First-principles data

(11-21)-oriented MoNiP surface (space group P-62m), NiP termination above Mo and, on the other side, 2 P termination above 2 Mo; DFT-r2SCAN; mean E$_{surf}$ 1.86 J/m2; average isotropic surface stress (positive = tensile) 2.7 N/m
(01-12)-oriented TaRu$_3$ surface (space group R-3m), TaRu termination above 2 Ru and TaRu and, on the other side, 2 Ru termination above TaRu and 2 Ru; DFT-r2SCAN; mean E$_{surf}$ 2.70 J/m2; average isotropic surface stress (positive = tensile) 3.3 N/m
(100)-oriented Sn$_5$Se$_7$ surface (space group C2/m), Sn termination above Se, Se, Sn (out of SnSe) and Se and, on the other side, Se (out of SnSe) termination above Sn and Se; r2SCAN+rVV10; mean E$_{surf}$ 0.37 J/m2; average isotropic surface stress (positive = tensile) 0.8 N/m
(110)-oriented CaMg$_4$Sn$_2$ surface (space group P4$_2$/mnm), 2 Mg termination above Sn and, on the other side, Ca$_2$Sn$_2$ termination above 2 Mg; DFT-r2SCAN; mean E$_{surf}$ 0.74 J/m2; average isotropic surface stress (positive = tensile) 0.3 N/m
(0001)-oriented CaCu5-type SrCu$_5$ surface, SrCu$_2$ termination above 3 Cu and, on the other side, 3 Cu termination above SrCu$_2$; DFT-r2SCAN; mean E$_{surf}$ 1.26 J/m2; average isotropic surface stress (positive = tensile) 1.0 N/m
LaCo3Ga2 (space group P6/mmm), (20-21) surface, ending in 2 Co over Co and, on the other side, ending in 2 Ga over 2 Co; DFT-r2SCAN; mean E$_{surf}$ 1.40 J/m2; average isotropic surface stress (positive = tensile) 2.0 N/m
(11-20)-oriented HfRhGa surface (space group P-62m), a half-occupied layer of Ga termination above 2 Ga and, on the other side, a half-occupied layer of Ga termination above 2 Hf; DFT-r2SCAN; mean E$_{surf}$ 2.11 J/m2; average isotropic surface stress (positive = tensile) 1.4 N/m
Ir2AuZn3 (space group Cmmm), (110) surface, ending in Zn over Ir, Zn and Ir and, on the other side, ending in Au over Zn; DFT-r2SCAN; mean E$_{surf}$ 1.78 J/m2; average isotropic surface stress (positive = tensile) 2.7 N/m
Co7Ni3 (space group Amm2), (001) surface, ending in CoNi over 2 Co and, on the other side, ending in CoNi over CoNi and 2 Co; DFT-r2SCAN; mean E$_{surf}$ 2.46 J/m2; average isotropic surface stress (positive = tensile) 3.0 N/m
(011)-oriented ordered Ta$_{0.2}$Nb$_{0.8}$C surface (space group Immm), Nb termination above C, Nb, C, Nb, C and Nb and, on the other side, C termination above Ta; DFT-r2SCAN; mean E$_{surf}$ 2.40 J/m2; average isotropic surface stress (positive = tensile) 1.2 N/m
(101)-oriented Au$_2$O$_3$ surface (space group Fdd2), O termination above Au and, on the other side, AuO termination above O; DFT-r2SCAN; mean E$_{surf}$ 0.93 J/m2; occupied surface-state level above the bulk VBM 0.21 eV; depth of empty surface states below the conduction band minimum 0.97 eV; average isotropic surface stress (positive = tensile) -0.2 N/m
(10-1)-oriented Nb$_3$S$_5$ surface (space group P1), 5 S termination above 5 Nb, 5 S and Nb and, on the other side, Nb termination above 5 S; DFT-r2SCAN; mean E$_{surf}$ 0.65 J/m2; average isotropic surface stress (positive = tensile) 0.1 N/m
(001)-oriented Y$_4$RhPt$_3$ surface (space group Pmm2), Y termination above Pt and, on the other side, Y termination above Rh; DFT-r2SCAN; mean E$_{surf}$ 1.11 J/m2; average isotropic surface stress (positive = tensile) 1.8 N/m
(11-20)-oriented Co$_2$Ta$_9$S$_6$ surface (space group P-62m), S (out of Ta$_2$S) termination above 2 Ta and Ta and, on the other side, 2 S termination above 2 Ta (out of Ta$_2$S) and S; DFT-r2SCAN; mean E$_{surf}$ 1.38 J/m2; average isotropic surface stress (positive = tensile) -0.7 N/m
La2Ni3Ru (space group R-3m), (10-11) surface, ending in Ni over La and, on the other side, ending in La over Ni2Ru; DFT-r2SCAN; mean E$_{surf}$ 1.32 J/m2; average isotropic surface stress (positive = tensile) 4.0 N/m
(0001)-oriented V$_4$GaC$_3$ surface (space group P6$_3$/mmc), V termination above C and, on the other side, Ga termination above V; DFT-r2SCAN; mean E$_{surf}$ 2.47 J/m2; average isotropic surface stress (positive = tensile) 1.6 N/m
(010)-oriented Ti$_3$Mn$_2$RuSi$_3$ surface (space group Amm2), Mn termination above Si and, on the other side, TiRuSi termination above Mn; DFT-r2SCAN; mean E$_{surf}$ 2.39 J/m2; average isotropic surface stress (positive = tensile) 1.9 N/m
(101)-oriented LaMn$_2$Si$_2$B surface (space group P4/mmm), Si termination above LaMn and, on the other side, MnB termination above Si; DFT-r2SCAN; mean E$_{surf}$ 1.58 J/m2; average isotropic surface stress (positive = tensile) 1.0 N/m
Zr5Al3C (space group P63/mcm), (0001) surface, ending in C (out of Zr2C) over Zr3Al3 and, on the other side, ending in 2 Zr (out of Zr2C) over Zr3Al3; DFT-r2SCAN; mean E$_{surf}$ 1.89 J/m2; average isotropic surface stress (positive = tensile) 0.3 N/m
Sr3Ga4 (space group Immm), (011) surface, ending in Sr over Sr and Ga and, on the other side, ending in Sr over Ga; DFT-r2SCAN; mean E$_{surf}$ 0.82 J/m2; average isotropic surface stress (positive = tensile) 0.1 N/m
PdSn3 (space group Cmce), (001) surface, ending in 2 Pd over 3 Sn and, on the other side, ending in 3 Sn over 3 Sn; DFT-r2SCAN; mean E$_{surf}$ 0.73 J/m2; average isotropic surface stress (positive = tensile) 0.6 N/m
(001)-oriented Mg$_2$B$_{25}$ surface (space group P-4n2), 2 B termination above 10 B and, on the other side, Mg termination above 2 B; DFT-r2SCAN; mean E$_{surf}$ 2.94 J/m2; average isotropic surface stress (positive = tensile) -0.7 N/m
(100)-oriented HfRhCuSn surface (space group F-43m), HfSn termination above RhCu and, on the other side, RhCu termination above HfSn; DFT-r2SCAN; mean E$_{surf}$ 1.81 J/m2; average isotropic surface stress (positive = tensile) 2.8 N/m
Hf2S (space group P-3m1), (10-10) surface, ending in Hf over Hf and, on the other side, ending in S over Hf; DFT-r2SCAN; mean E$_{surf}$ 2.00 J/m2; average isotropic surface stress (positive = tensile) 2.2 N/m